## CaYIr₄ (F4̄3m)
r2SCAN+rVV10 results
rigidity modulus: 79 GPa
elastic modulus (E): 211 GPa

## Ta₁₂Al₃C₈ (P6₃/mcm)
r2SCAN results
rigidity modulus: 157 GPa
elastic modulus (E): 387 GPa

## ZnFeGaO₄ (Imma)
r2SCAN results
rigidity modulus: 78 GPa
elastic modulus (E): 206 GPa

## Ba₂Rh₃ (Cmce)
r2SCAN results
rigidity modulus: 20 GPa
elastic modulus (E): 54 GPa

## Sc₅C₂Cl₉ (P1̄)
r2SCAN results
rigidity modulus: 16 GPa
elastic modulus (E): 42 GPa

## Hf15RuGe16 (Cm)
PBEsol results
rigidity modulus: 62 GPa
elastic modulus (E): 162 GPa

## NiAl₈W₇O₃₂ (C2)
r2SCAN+U results
rigidity modulus: 130 GPa
elastic modulus (E): 329 GPa

## Sc₅Zr₅Ga₆ (Amm2)
r2SCAN results
rigidity modulus: 68 GPa
elastic modulus (E): 166 GPa

## Sc3Se4 (Cmmm)
r2SCAN+rVV10 results
rigidity modulus: 48 GPa
elastic modulus (E): 116 GPa

## ScPdSn (P6̄2c)
r2SCAN results
rigidity modulus: 55 GPa
elastic modulus (E): 141 GPa

## W15Mo16Fe (F-43m)
PBEsol results
rigidity modulus: 136 GPa
elastic modulus (E): 354 GPa

## MnNi4Zn3 (R-3m)
r2SCAN results
rigidity modulus: 67 GPa
elastic modulus (E): 178 GPa

## CaIrO3 (Cmcm)
r2SCAN results
rigidity modulus: 83 GPa
elastic modulus (E): 215 GPa

## Ni6GeO8 (Fm-3m)
r2SCAN+U results
rigidity modulus: 101 GPa
elastic modulus (E): 257 GPa

## Na₂Ni₃O₅ (C2/m)
r2SCAN+U results
rigidity modulus: 78 GPa
elastic modulus (E): 196 GPa

## KZn₄As₂P (P4/mmm)
r2SCAN+rVV10 results
rigidity modulus: 22 GPa
elastic modulus (E): 57 GPa

## Zr₅Te₄ (I4/m)
r2SCAN+rVV10 results
rigidity modulus: 37 GPa
elastic modulus (E): 95 GPa

## YNiAl₂ (Cmcm)
r2SCAN results
rigidity modulus: 65 GPa
elastic modulus (E): 158 GPa

## Ta2ReSeS5 (Cm)
r2SCAN results
rigidity modulus: 27 GPa
elastic modulus (E): 66 GPa

## AgCdInSe3 (Cc)
r2SCAN+rVV10 results
rigidity modulus: 13 GPa
elastic modulus (E): 36 GPa

## ZrAuAl (Pnma)
r2SCAN results
rigidity modulus: 64 GPa
elastic modulus (E): 167 GPa

## Ir2ZnB2 (I4/mmm)
r2SCAN results
rigidity modulus: 122 GPa
elastic modulus (E): 314 GPa

## Ta2MoTc (Fm-3m)
r2SCAN results
rigidity modulus: 114 GPa
elastic modulus (E): 299 GPa

## Cu₂MgSiTe₄ (I4̄2m)
r2SCAN+rVV10 results
rigidity modulus: 22 GPa
elastic modulus (E): 59 GPa

## CoCu3Al4 (Im-3m)
r2SCAN results
rigidity modulus: 67 GPa
elastic modulus (E): 176 GPa

## Gd₂Ni₂Al (Immm)
r2SCAN results
rigidity modulus: 35 GPa
elastic modulus (E): 92 GPa

## Zr₃Cu₄Ge₄ (Immm)
PBEsol results
rigidity modulus: 76 GPa
elastic modulus (E): 195 GPa

## Ti₈O₁₃ (R3̄)
r2SCAN+U+rVV10 results
rigidity modulus: 66 GPa
elastic modulus (E): 175 GPa

## Mg3Ir2In2 (P63/mmc)
r2SCAN results
rigidity modulus: 47 GPa
elastic modulus (E): 122 GPa

## YAg2Zn3 (P6/mmm)
r2SCAN results
rigidity modulus: 43 GPa
elastic modulus (E): 112 GPa

## ZrTaN (P4/nmm)
r2SCAN results
rigidity modulus: 108 GPa
elastic modulus (E): 279 GPa

## CaGeN (P4/nmm)
r2SCAN results
rigidity modulus: 57 GPa
elastic modulus (E): 140 GPa